Calculated properties

1. α-quartz silica [#154], B-on-Si substitution paired with a Zr-on-Si substitution, charge -1: r2SCAN meta-GGA (remark: such values missed their lab check) initial-state O 1s BE shift vs. pristine bulk (one atom, 4.2 Å from defect center) -0.87 eV, initial-state Si 2p BE shift vs. pristine bulk (one atom, 4.7 Å from defect center) -0.87 eV
2. monoclinic zirconia, N-on-O substitution paired with interstitial H, charge +2, on the O site with 3 Zr at 2.05 to 2.16 Å: r2SCAN meta-GGA (remark: such values missed their lab check) initial-state chemical shift of the oxygen 1s binding energy, referenced to the perfect lattice, for the atom with the higher value of 2 distinct kinds lying 3.0 Å from the centre of the defect 0.47 eV, initial-state O 1s BE shift vs. pristine bulk (one atom, 3.1 Å from defect center) 0.37 eV, initial-state O 1s BE shift vs. pristine bulk (one atom, 3.2 Å from defect center) 0.43 eV, initial-state O 1s BE shift vs. pristine bulk (one atom, 4.2 Å from defect center) 0.54 eV, initial-state O 1s BE shift vs. pristine bulk (one atom, 4.8 Å from defect center) 0.52 eV, initial-state O 1s BE shift vs. pristine bulk (one atom, 4.9 Å from defect center) 0.47 eV
3. hafnon (hafnium silicate), interstitial H, charge +1: r2SCAN meta-GGA (remark: such values missed their lab check) initial-state O 1s BE shift vs. pristine bulk (one atom, 1.0 Å from defect center) 2.37 eV, initial-state O 1s BE shift vs. pristine bulk (one atom, 1.9 Å from defect center) 0.59 eV, initial-state O 1s BE shift vs. the perfect crystal (avg. of 2 atoms, 2.3 Å from defect center) 0.38 eV, initial-state O 1s BE shift vs. pristine bulk (one atom, 2.4 Å from defect center) 0.31 eV, initial-state O 1s BE shift vs. pristine bulk (one atom, 2.5 Å from defect center) 0.47 eV, initial-state O 1s core-level binding-energy shift relative to the perfect crystal (single atom 2.9 Å from the defect center, lower value of the 2 inequivalent sites at that distance) 0.36 eV
4. HZO [#7], W-on-Hf substitution paired with a Hf vacancy defect, polar orthorhombic phase, Hf and Zr in alternate (001) planes, charge -2: r2SCAN meta-GGA (remark: such values missed their lab check) initial-state O 1s BE shift vs. pristine bulk (one atom, 1.0 Å from defect center) 1.22 eV, initial-state O 1s core-level binding-energy shift relative to the perfect crystal (single atom 2.4 Å from the defect center, lower value of the 2 inequivalent sites at that distance) -0.81 eV, initial-state chemical shift of the oxygen 1s binding energy, referenced to the perfect lattice, for the atom with the higher value of 2 distinct kinds lying 2.4 Å from the centre of the defect 0.53 eV, initial-state O 1s BE shift vs. pristine bulk (one atom, 2.5 Å from defect center) -0.96 eV, initial-state O 1s core-level binding-energy shift relative to the perfect crystal (single atom 2.6 Å from the defect center, lower value of the 2 inequivalent sites at that distance) -0.04 eV, initial-state chemical shift of the oxygen 1s binding energy, referenced to the perfect lattice, for the atom with the higher value of 2 distinct kinds lying 2.6 Å from the centre of the defect 0.51 eV
5. monoclinic hafnium oxide, Sn-on-Hf substitution paired with interstitial H, charge +1: r2SCAN meta-GGA (remark: such values missed their lab check) initial-state chemical shift of the oxygen 1s binding energy, referenced to the perfect lattice, for the atom with the higher value of 2 distinct kinds lying 3.1 Å from the centre of the defect 0.43 eV, initial-state O 1s BE shift vs. pristine bulk (one atom, 3.2 Å from defect center) 0.32 eV, initial-state O 1s BE shift vs. pristine bulk (one atom, 3.3 Å from defect center) 0.38 eV, initial-state O 1s BE shift vs. pristine bulk (one atom, 3.6 Å from defect center) 0.20 eV, initial-state O 1s BE shift vs. pristine bulk (one atom, 4.7 Å from defect center) 0.32 eV, initial-state O 1s BE shift vs. pristine bulk (one atom, 5.1 Å from defect center) 0.34 eV
6. zircon (ZrSiO4), P-on-Si substitution, charge +1: r2SCAN meta-GGA (remark: such values missed their lab check) initial-state O 1s BE shift vs. the perfect crystal (avg. of 4 atoms, 1.5 Å from defect center) 1.17 eV, initial-state O 1s BE shift vs. the perfect crystal (avg. of 4 atoms, 3.3 Å from defect center) 0.29 eV, initial-state O 1s BE shift vs. the perfect crystal (avg. of 5 atoms, 3.6 Å from defect center) 0.26 eV
7. beta-gallium oxide, Te-on-O substitution, charge 0, on the O site with 3 Ga at 1.84 to 1.94 Å: r2SCAN meta-GGA (remark: such values missed their lab check) initial-state O 1s BE shift vs. the perfect crystal (avg. of 2 atoms, 2.8 Å from defect center) -0.20 eV, initial-state O 1s BE shift vs. the perfect crystal (avg. of 2 atoms, 2.9 Å from defect center) -0.30 eV, initial-state O 1s BE shift vs. pristine bulk (one atom, 3.0 Å from defect center) -0.09 eV, initial-state O 1s BE shift vs. pristine bulk (one atom, 3.1 Å from defect center) 0.05 eV, initial-state O 1s BE shift vs. the perfect crystal (avg. of 2 atoms, 3.2 Å from defect center) -0.08 eV, initial-state O 1s BE shift vs. pristine bulk (one atom, 3.3 Å from defect center) 0.14 eV
8. sinoite (disilicon dinitride oxide), O antisite on the N site paired with a N vacancy defect, charge -2: r2SCAN meta-GGA (remark: such values missed their lab check) initial-state O 1s BE shift vs. pristine bulk (one atom, 0.6 Å from defect center) -2.47 eV, initial-state O 1s BE shift vs. pristine bulk (one atom, 2.6 Å from defect center) -1.71 eV, initial-state N 1s BE shift vs. pristine bulk (one atom, 2.6 Å from defect center) -1.95 eV, initial-state O 1s BE shift vs. pristine bulk (one atom, 2.7 Å from defect center) -1.48 eV, initial-state N 1s BE shift vs. pristine bulk (one atom, 2.7 Å from defect center) -2.06 eV, initial-state N 1s BE shift vs. pristine bulk (one atom, 3.0 Å from defect center) -1.18 eV
9. IGZO [#10], W-on-In substitution paired with interstitial O, Ga and Zn ordered in rows, charge +1, on the In site with 6 O at 2.17 to 2.23 Å: r2SCAN meta-GGA (remark: such values missed their lab check) initial-state O 1s core-level binding energy shift relative to the pristine crystal for an atom 3.6 Å from the defect center (2nd highest value among 3 inequivalent site types at that distance) 0.45 eV, initial-state ΔEB(O 1s), defective minus perfect crystal, for a single atom 3.6 Å from the defect centre (highest signed value of 3 site types there) 0.51 eV, initial-state O 1s BE shift vs. pristine bulk (one atom, 5.4 Å from defect center) 0.47 eV
10. cubic scandium oxide [#206], interstitial H, charge -1: r2SCAN meta-GGA (remark: such values missed their lab check) initial-state O 1s BE shift vs. the perfect crystal (avg. of 3 atoms, 2.3 Å from defect center) -0.34 eV, initial-state O 1s BE shift vs. the perfect crystal (avg. of 3 atoms, 2.4 Å from defect center) -0.24 eV, initial-state O 1s BE shift vs. the perfect crystal (avg. of 3 atoms, 3.4 Å from defect center) -0.19 eV, initial-state O 1s BE shift vs. the perfect crystal (avg. of 2 atoms, 4.3 Å from defect center) -0.32 eV
11. α-Al2O3 [R-3c], vacancy of Al next to interstitial H, charge -2: r2SCAN meta-GGA (remark: such values missed their lab check) initial-state O 1s BE shift vs. pristine bulk (one atom, 1.4 Å from defect center) 0.45 eV, initial-state O 1s BE shift vs. the perfect crystal (avg. of 2 atoms, 2.0 Å from defect center) -2.05 eV, initial-state O 1s core-level binding-energy shift relative to the perfect crystal (single atom 2.3 Å from the defect center, lower value of the 2 inequivalent sites at that distance) -1.97 eV, initial-state chemical shift of the oxygen 1s binding energy, referenced to the perfect lattice, for the atom with the higher value of 2 distinct kinds lying 2.3 Å from the centre of the defect -1.89 eV, initial-state O 1s BE shift vs. pristine bulk (one atom, 2.6 Å from defect center) -2.03 eV, initial-state O 1s BE shift vs. the perfect crystal (avg. of 3 atoms, 3.0 Å from defect center) -0.60 eV
12. bixbyite indium oxide [#206], Br-on-O substitution, charge +1: r2SCAN meta-GGA (remark: such values missed their lab check) initial-state O 1s core-level binding-energy shift relative to the perfect crystal (single atom 3.4 Å from the defect center, lower value of the 2 inequivalent sites at that distance) 0.32 eV, initial-state chemical shift of the oxygen 1s binding energy, referenced to the perfect lattice, for the atom with the higher value of 2 distinct kinds lying 3.4 Å from the centre of the defect 0.47 eV, initial-state O 1s BE shift vs. the perfect crystal (avg. of 2 atoms, 3.6 Å from defect center) 0.42 eV, initial-state O 1s core-level binding-energy shift relative to the perfect crystal (single atom 4.4 Å from the defect center, lower value of the 2 inequivalent sites at that distance) 0.48 eV, initial-state chemical shift of the oxygen 1s binding energy, referenced to the perfect lattice, for the atom with the higher value of 2 distinct kinds lying 4.4 Å from the centre of the defect 0.61 eV, initial-state O 1s BE shift vs. pristine bulk (one atom, 4.6 Å from defect center) 0.55 eV
13. alpha-quartz GeO2 [P3121], Si on Ge's site, charge 0: r2SCAN meta-GGA (remark: such values missed their lab check) initial-state O 1s BE shift vs. the perfect crystal (avg. of 4 atoms, 1.6 Å from defect center) -0.25 eV, initial-state Ge 2p BE shift vs. the perfect crystal (avg. of 4 atoms, 3.1 Å from defect center) 0.02 eV, initial-state O 1s BE shift vs. the perfect crystal (avg. of 4 atoms, 3.4 Å from defect center) -0.04 eV, initial-state O 1s BE shift vs. the perfect crystal (avg. of 2 atoms, 3.6 Å from defect center) -0.04 eV, initial-state O 1s BE shift vs. pristine bulk (one atom, 4.0 Å from defect center) -0.01 eV
14. rutile tin dioxide [#136], Al-on-Sn substitution paired with a Ta-on-Sn substitution, charge 0: r2SCAN meta-GGA (remark: such values missed their lab check) initial-state O 1s BE shift vs. the perfect crystal (avg. of 2 atoms, 1.3 Å from defect center) 0.13 eV, initial-state O 1s BE shift vs. the perfect crystal (avg. of 2 atoms, 2.4 Å from defect center) -0.37 eV, initial-state O 1s BE shift vs. the perfect crystal (avg. of 2 atoms, 2.6 Å from defect center) 0.29 eV, initial-state O 1s BE shift vs. the perfect crystal (avg. of 2 atoms, 3.3 Å from defect center) -0.48 eV, initial-state O 1s BE shift vs. the perfect crystal (avg. of 2 atoms, 3.4 Å from defect center) 0.08 eV, initial-state O 1s BE shift vs. the perfect crystal (avg. of 2 atoms, 4.0 Å from defect center) 0.01 eV
15. wurtzite zinc oxide [#186], S-on-O substitution paired with interstitial Zn, charge +2: r2SCAN meta-GGA (remark: such values missed their lab check) initial-state O 1s BE shift vs. the perfect crystal (avg. of 2 atoms, 2.4 Å from defect center) 1.35 eV, initial-state O 1s BE shift vs. the perfect crystal (avg. of 2 atoms, 2.6 Å from defect center) 1.17 eV, initial-state O 1s BE shift vs. pristine bulk (one atom, 3.2 Å from defect center) 1.40 eV, initial-state O 1s BE shift vs. pristine bulk (one atom, 3.9 Å from defect center) 0.70 eV
16. rhombohedral lanthanum aluminate [#167], La vacancy defect paired with interstitial H, charge -2: r2SCAN meta-GGA (remark: such values missed their lab check) initial-state O 1s BE shift vs. pristine bulk (one atom, 1.6 Å from defect center) 1.43 eV, initial-state O 1s BE shift vs. the perfect crystal (avg. of 4 atoms, 2.6 Å from defect center) -0.36 eV, initial-state O 1s BE shift vs. the perfect crystal (avg. of 2 atoms, 2.8 Å from defect center) -0.42 eV, initial-state O 1s BE shift vs. the perfect crystal (avg. of 4 atoms, 3.1 Å from defect center) -0.53 eV, initial-state O 1s BE shift vs. pristine bulk (one atom, 3.6 Å from defect center) -0.31 eV